Q: What does HSE give for InGa3Sb2As2 (space group Pmm2)?
A: The formation energy referenced to the Pmm2 phases of InGa$_{3}$As$_{4}$ and InGa$_{3}$Sb$_{4}$ is 29.37 meV atom⁻¹.